Simulation summary

## AlSb(210) (F-43m)
r2SCAN+rVV10 results
surface energy σ: 0.98 J m⁻²

## FeO(111) (C2/c)
r2SCAN+U+rVV10 results
surface energy σ: 1.11 J m⁻²

## Ga₂CaH₂(01-13) (P-3m1)
r2SCAN meta-GGA results
surface energy σ: 0.81 J m⁻²

## Cu8Mg4Ge4NTe15 (Cm), (20-1) surface
r2SCAN meta-GGA results
surface energy σ: 0.38 J m⁻²

## V₄Ni₂O₉(10-2) (Cc)
r2SCAN+rVV10 results
surface energy σ: 1.47 J m⁻²

## Mo₈Ga₁₅SbO₄₈(010) (Fmm2)
r2SCAN meta-GGA results
surface energy σ: 0.77 J m⁻²

## LaPd2In2 (P21/m), (104) surface
r2SCAN meta-GGA results
surface energy σ: 1.02 J m⁻²

## Sc₂ZnS₄(111) (Fd-3m)
r2SCAN+rVV10 results
surface energy σ: 0.97 J m⁻²

## MgSr₄Ba₁₁O₁₆(112) (I4/mmm)
r2SCAN meta-GGA results
surface energy σ: 0.70 J m⁻²

## Fe₇Hf₂(001) (C2/m)
r2SCAN meta-GGA results
surface energy σ: 2.25 J m⁻²

## InMg₂AgSe₄(201) (Cm)
r2SCAN+rVV10 results
surface energy σ: 0.58 J m⁻²

## SnTb₄Se₃(100) (I4/mmm)
r2SCAN+rVV10 results
surface energy σ: 0.74 J m⁻²